Computed values

IrGaGe (space group C2/m) | DFT-r2SCAN | volume 16.2 Å³/atom
monoclinic CdZn₂O₃ (space group Cc, No. 9) | DFT-HSE06 | calculated band gap 1.72 eV
hexagonal Ba₃N (space group P6₃/mcm, No. 193), (112̄1)-oriented surface | r2SCAN+rVV10 | surface energy 0.37 J/m2
Li3Nb4Ru3RhGe4 (space group P-43m), temperature: 300 | Boltzmann equation in PET-MAD, on a structure that the potential relaxed and DFT didn't | share of the lattice thermal conductivity that is tunnelling between modes at 300 K by the Boltzmann equation in a learned potential 3.43 % | share of the heat-carrying phonons' scattering that is by four-phonon collisions at 300 K by the Boltzmann equation in a learned potential 5.3 % | free path beyond which half of the heat is carried at 300 K by the Boltzmann equation in a learned potential 41.4 nm | lattice thermal conductivity along a at 300 K by the Boltzmann equation in a learned potential 10.93 W/(m K) | lattice thermal conductivity along b at 300 K by the Boltzmann equation in a learned potential 10.93 W/(m K) | lattice thermal conductivity along c at 300 K by the Boltzmann equation in a learned potential 10.93 W/(m K)
KBiTeSe (space group R3m), temperature: 900, bands: hse06, carriers: holes, doping: 19 | strained cells' levels (r2SCAN, without spin-orbit coupling) | holes' deformation potential 1.7 eV
Tb5YN4 (space group R-3m) | DFT-r2SCAN (remark: 4f levels left out) | calculated band gap 0.00 eV
tetragonal TiWRu₄ZnSn (space group P4/mmm, No. 123), (112)-oriented surface | DFT-r2SCAN | work function 4.48 eV
orthorhombic Ga₄Al₂P₄S₃ (space group Pmn2₁, No. 31) | r2SCANh | energy of formation -0.81 eV/atom
hexagonal VSe (vanadium monoselenide) (space group P6₃/mmc, No. 194) | DFT-r2SCAN (remark: without scattering by spins) | lattice thermal conductivity along a at 300 K by the Boltzmann equation in r2SCAN 15.30 W/(m K) | lattice thermal conductivity along b at 300 K by the Boltzmann equation in r2SCAN 15.30 W/(m K) | lattice thermal conductivity along c at 300 K by the Boltzmann equation in r2SCAN 23.91 W/(m K) | mean lattice thermal conductivity with one isotope of each element at 300 K by the Boltzmann equation in r2SCAN 19.28 W/(m K) | lattice thermal conductivity in its best direction at 300 K by the Boltzmann equation in r2SCAN 23.91 W/(m K)
Li6TeS2 (space group P-3m1) | QSGW | least direct gap by QSGW 5.17 eV
triclinic Cs₂Tl₈Al₁₀HfGe₉O₄₀ (space group P1, No. 1) | DFT-HSE06 (remark: without LO-TO splitting) | top optical phonon 1014 cm-1
ZnIn2GeN4 (space group Pmn21), temperature: 300, grain: 20 | Boltzmann equation in PET-MAD, on a structure that the potential relaxed and DFT didn't | share of the lattice thermal conductivity that is tunnelling between modes at 300 K by the Boltzmann equation in a learned potential 0.00 % | share of the heat-carrying phonons' scattering that is by four-phonon collisions at 300 K by the Boltzmann equation in a learned potential 4.0 % | free path beyond which half of the heat is carried at 300 K by the Boltzmann equation in a learned potential 263.8 nm | lattice thermal conductivity along a at 300 K by the Boltzmann equation in a learned potential 33.73 W/(m K) | lattice thermal conductivity along b at 300 K by the Boltzmann equation in a learned potential 35.64 W/(m K) | lattice thermal conductivity along c at 300 K by the Boltzmann equation in a learned potential 37.42 W/(m K)